Br3 Sb1 Sr3 in Pm-3m by DD-r2SCANH → computed band gap 2.92 eV
As1 Ga2 In2 P2 Sb1 in Pm, at a pressure of 0.5 GPa by HISS → computed band gap 1.08 eV